Crystal, Space group, Case, Theory, Defect formation energy [eV]
Heusler InTiNi2, -, "neutral missing Ni atom (v(Ni)), Ni-rich conditions", DFT-r2SCAN, 0.71
weberite-type TaLa3O7, -, "neutral missing La atom (v(La)), La-rich conditions", DFT-r2SCAN, 12.31
InNaTe2, I4/mcm, "neutral missing In atom (v(In)), In-rich conditions", DFT-r2SCAN, 3.09
Ca5Sb2Te2, Cmce, "neutral missing Ca atom (v(Ca)), Ca-rich conditions", DFT-r2SCAN, 2.76
Ag2HgSnTe2Se2, C2, "neutral Ag vacancy, Ag-rich", r2SCAN+rVV10, 0.29
Ge2Se3, R-3m, "neutral missing Se atom (v(Se)), Se-rich conditions", r2SCAN+rVV10, 1.21
GaZnAgSe3, C2221, "neutral missing Ag atom (v(Ag)), Ag-rich conditions", r2SCAN+rVV10, 0.66
CuGd2BaO5, Pnma, "neutral missing Gd atom (v(Gd)), Gd-rich conditions", DFT-r2SCAN, 10.44
SbO5P, C2/c, "neutral missing Sb atom (v(Sb)), Sb-rich conditions", r2SCAN+rVV10, 11.51
Zn2Pd2Ba, Fddd, "neutral missing Ba atom (v(Ba)), Ba-rich conditions", r2SCAN+rVV10, 3.26
HfGe2O6, C2/c, "neutral missing O atom (v(O)), O-rich conditions", DFT-r2SCAN, 3.33
AlFe3Ta3Si5, Immm, "neutral missing Ta atom (v(Ta)), Ta-rich conditions", DFT-r2SCAN, 2.57
PdCuRbSe5, P21/m, "neutral missing Cu atom (v(Cu)), Cu-rich conditions", DFT-r2SCAN, 0.94
VNiBiO5, P-1, "neutral missing Ni atom (Va(Ni)), Ni-rich conditions", r2SCAN+U, 5.06
V2Ca2O7, P-1, "neutral missing vanadium atom (Va(V)), V-rich conditions", DFT-r2SCAN, 11.45
CuLaBaSe3, Pnma, "neutral missing Cu atom (v(Cu)), Cu-rich conditions", DFT-r2SCAN, 0.95